ωB97M-V/SMD//B3LYP-D4 gives the aqueous reaction SiF-NH + H2O (Si–N cleavage, assisted by H<sub>3</sub>PO<sub>4</sub>) at a corner of the Si3N4 model cage Si<sub>4</sub>(NH)<sub>6</sub> with H termination of the other corners (3 further explicit waters, etchant at 1 mol/L, an alternative to the lowest path found, associative path) (remark: this method missed its lab check; ωB97M-V's Si-N barriers are far below those from measured etch rates) a Gibbs energy barrier at 25 °C (largest rise from the reactants or any minimum reached first) of 23.0 kJ/mol.
PBE0-D3(BJ)/SMD//B3LYP-D4 predicts that the reaction in which Cl<sub>2</sub> in water oxidizes the silicon–germanium bond of the SiGe model cluster Si(GeH<sub>3</sub>)(OH)<sub>2</sub>-GeH<sub>3</sub> (3 further explicit waters, etchant at 1 mol/L, one-step oxidation) (remark: this method missed its lab check; ωB97M-V's barriers for Ge and SiGe are far above those from measured etch rates) has a Gibbs energy barrier at 25 °C (largest rise from the reactants or any minimum reached first) of 54.2 kJ/mol and a log10 of the Eyring rate per bond in s⁻¹ (25 °C, 1 mol/L of etchant) of 3.3.
LC-ωPBE-D3(BJ)/SMD//B3LYP-D4 predicts that the aqueous oxidation of the Si-Si bond of SiH2(SiH3)-SiH3 (a cluster model of silicon) by H2O2 with H3O⁺ (3 further explicit waters, etchant at 1 mol/L, its parts already together, one-step oxidation) (remark: this method missed its lab check) has a Gibbs energy barrier at 25 °C (largest rise from the reactants or any minimum reached first) of 161.9 kJ/mol and a log10 of the Eyring rate per bond in s⁻¹ (25 °C, 1 mol/L of preassociated etchant) of -15.6.
ωB97M-V/SMD//B3LYP-D4 gives H<sub>3</sub>PO<sub>4</sub>-mediated Si–N bond cleavage in the Si(OH)<sub>3</sub>-NHSiH<sub>3</sub> cluster model of SiN_x in water (3 further explicit waters, etchant at 1 mol/L, associative path) (remark: this method missed its lab check; ωB97M-V's Si-N barriers are far below those from measured etch rates) a Gibbs energy barrier at 25 °C (largest rise from the reactants or any minimum reached first) of 42.7 kJ/mol, a log10 of the Eyring rate per bond in s⁻¹ (25 °C, 1 mol/L of etchant) of 5.3 and a log10 of the second-order Eyring rate constant per bond in L mol⁻¹ s⁻¹ (25 °C, dilute limit) of 5.3.